Task: estimate the RPBE result for the hop of a single Sn impurity into an adjacent Ta vacancy in cubic tantalum (Ta) (Im-3m, No. 229) (jump vector (0.5, 0.5, 0.5) in fractional coordinates, jump length 2.86 Å) (remark: not checked against measurements).
Answer: migration barrier 0.60 eV

Task: estimate the r²SCAN on HSE06 geometries result for Si on Ga's site next to a vacancy of Ga in InGaZnO4 (P2/m) (Ga and Zn ordered in rows, charge -1, spin 1/2, about C1 symmetry, nucleus: Ga with 5 O at 1.85 to 2.20 Å, 1.89 Å from the atom with the most spin) (remark: this charge is never the stable one).
Answer: ⁶⁹Ga quadrupole coupling constant -13.4 MHz and Voronoi spin population of the atom -0.010 electrons

Q: What does r²SCAN+rVV10 give for an unsupported (010) nanosheet comprising 6 cationic layers of antipolar Pbca-Hf0.5Zr0.5O2 (clean film at a biaxial strain of -1.5%, Hf planes alternating with Zr planes, indexed to a 10.0 × 5.2 × 5.1 Å bulk cell) (remark: not checked against measurements)?
A: The bulk in-plane stress parallel to the 4.99 Å cell axis at the film's strain (negative if compressive) is -6.33 GPa, the in-plane σ_bulk perpendicular to the 4.99 Å cell edge at the same strain (σ > 0 in tension) is -5.82 GPa, the absolute in-plane shear stress of the equally strained bulk along the 4.99 Å lattice vector is 0.01 GPa, the surface stress σ_s parallel to the 4.99 Å side of the cell (+ tensile, − compressive) is 1.23 N/m, the surface stress component perpendicular to the 4.99 Å axis (positive in tension) is -0.36 N/m and the magnitude of the shear component of the surface stress along the 4.99 Å axis is 0.00 N/m.

Q: What does r²SCAN give for the (211) surface of Cu (Fm-3m) (15.3 Å slab, relaxed in the 1×1 cell, cut between atomic planes 0.73 Å apart, for the outermost Cu atom)?
A: The outward displacement from the ideal bulk position is -0.13 Å, the displacement parallel to the surface from the ideal bulk site is 0.03 Å, the net Bader charge is -0.03 e and the nearest-neighbour Cu-Cu distance is 2.435 Å.

Q: What does r²SCAN+rVV10//rev-vdW-DF2 give for the dissociation of adsorbed SiO into adsorbed O and Si on the Si-terminated IrSi(011) surface (lattice parameters b < a < c) (remark: the same calculation in rev-vdW-DF2 missed its lab check)?
A: The activation barrier relative to the adsorbed reactant is 1.62 eV and the transition-state energy relative to the gas-phase reactant is -2.05 eV.

Q: What does PBEsol on HSE06 geometries give for a V_Al-V_O pair in θ-alumina (charge -2, spin 1/2, on the Al site with 4 O at a mean 1.77 Å and the O site with 3 Al at a mean 1.83 Å, about Cs symmetry, nucleus: O with 4 Al at 1.81 to 2.02 Å, 1.99 Å from the atom with the most spin)?
A: The isotropic ¹⁷O hyperfine constant A_iso is -90.6 MHz, the ¹⁷O axial hyperfine parameter b with A∥ = a + 2b is -7.29 MHz, the electric quadrupole interaction constant eQV_zz/h of O-17 is -1.34 MHz and the Voronoi spin population of the atom is 0.065 electrons.

Task: estimate the optB88-vdW//rev-vdW-DF2 result for an adlayer of chd on Ru/Si-terminated CsCl-type RuSi(110) (1.7 nm² cell, chd: 1,3-cyclohexadiene) (remark: not checked against measurements; a forced packing, past saturation).
Answer: integral adsorption energy per adsorbate at 2.9 nm⁻² (negative if bound) -0.83 eV

Task: estimate the r²SCAN-D4//ωB97X-D3(BJ) (ωB97X-V for some structures) result for the gas-phase reaction MoOF4 + cyclo[NHSiH2NHSiH2] → Mo(cyclo[NSiH2NHSiH2])(OH)F4 (second reactant: a molecular model of a silazane ring of two Si; surface modeled: silicon nitride) (remark: not checked against measurements; a structure keeps a stray imaginary mode).
Answer: molar reaction enthalpy Δ_rH at T = 298 K 19.9 kJ/mol

Q: What does PBE0-D3(BJ)/SMD//B3LYP-D4 with no outer waters give for the aqueous conversion of [MoO2(H3SiO4)2(H2O)2] (distorted octahedral, singlet, ligand bound by 2 O, protonated at O ×6) to [MoO2(H3SiO4)2(H2O)] (trigonal bipyramidal, singlet, ligand bound by 2 O, protonated at O ×6) (balanced by liquid water; ligand, in any protonation state: silicate) (remark: not checked against measurements)?
A: The ΔG° at 25 °C is -5.0 kJ/mol.

Task: estimate the ωB97M-V//ωB97X-D3(BJ) result for the reaction AlF3(C2H4)(g) + e⁻ → AlF3⁻(g) + C2H4(g) (remark: not checked against measurements).
Answer: 0 K thermochemical limit for the reaction -0.12 eV

Q: What does HSE06 give for N on O's site next to interstitial F in α-quartz SiO2 (P3221) (charge +1, spin 1/2, about C1 symmetry)?
A: The integrated spin density summed over all F sites is 0.14 electrons, the integrated spin density summed over all N sites is 0.78 electrons, the integrated spin density summed over all O sites is 0.09 electrons and the integrated spin density summed over all Si sites is -0.01 electrons.

Task: estimate the r²SCAN+rVV10 with HSE06 band edges result for Ni_i in 2H-molybdenum disulfide (P63/mmc, No. 194) (chemical potentials referenced to the elemental phases) (remark: a lower state may be missing; not checked against measurements).
Answer: midgap formation energy 0.35 eV and equilibrium charge state for a mid-gap Fermi level 0.00 e

Q: What does r²SCAN give for Ge_i in diamond cubic silicon (Fd-3m, No. 227) (q = 0) (remark: such values missed their lab check; one k-point can split like atoms by about 0.3 eV; the frozen core may make Si's shifts 10 to 20% too large)?
A: The initial-state ΔBE(Si 2p) vs. defect-free crystal (single atom at r = 1.2 Å from defect center) is 0.21 eV, the mean initial-state Si 2p binding energy shift of 2 atoms at 2.3 Å from the defect centre, relative to the pristine crystal is 0.45 eV, the initial-state ΔBE(Si 2p) vs. defect-free crystal (single atom at r = 2.8 Å from defect center) is -0.10 eV, the initial-state ΔBE(Si 2p) vs. defect-free crystal (single atom at r = 2.9 Å from defect center) is -0.07 eV, the initial-state ΔBE(Si 2p) vs. defect-free crystal (single atom at r = 3.5 Å from defect center) is 0.28 eV and the average initial-state Si 2p core-level shift (CLS, binding-energy scale) from pristine bulk for 2 atoms in the shell 3.6 Å from the defect center, lower in value of the shell's 2 environments is 0.17 eV.

Q: What does ωB97M-V//ωB97X-D3(BJ) give for gas-phase bond cleavage in BHCl⁻ yielding BH + Cl⁻ (remark: not checked against measurements)?
A: The E_diss at 0 K is 1.54 eV.

Task: estimate the PBE0-D3(BJ)//ωB97X-D3(BJ) result for the gas-phase ion-pair formation e⁻ + BMeF2 → BMeF⁺ + F⁻ + e⁻ (remark: not checked against measurements).
Answer: 0 K thermochemical limit for the reaction 10.98 eV

Task: estimate the DD-r²SCAN result for Sn_Ge in diamond-cubic germanium (charge-state-specific ground-state geometry).
Answer: relaxation volume in charge state 0 10.9 Å^3, formation energy sensitivity to equibiaxial tensile strain in the (001) plane for the defect with charge 0, ∂E_form/∂ε -65 meV/% and slope of defect formation energy vs. axial tensile strain, uniaxial stress in the [110] direction, q = 0 -32 meV/%